## MgHg3S4 (#215), Mg vacancy defect (VMg)
r2SCAN+rVV10 with HSE06 band edges results
transition level (+4/+2) above Ev: 0.49 eV
transition level (+4/+2) below Ec: 0.88 eV
transition level (+2/0) above Ev: 0.75 eV
transition level (+2/0) below Ec: 0.62 eV
transition level (0/-2) above Ev: 0.81 eV
transition level (0/-2) below Ec: 0.56 eV

## Bi2S6O21 (P-1), N on O's site, site 2i at 0.27 0.72 0.44
r2SCAN+rVV10 with HSE06 band edges results
donor level (+1/0) above Ev: 0.75 eV
donor level (+1/0) below Ec: 5.27 eV
acceptor level (0/-1) above Ev: 2.02 eV
acceptor level (0/-1) below Ec: 4.00 eV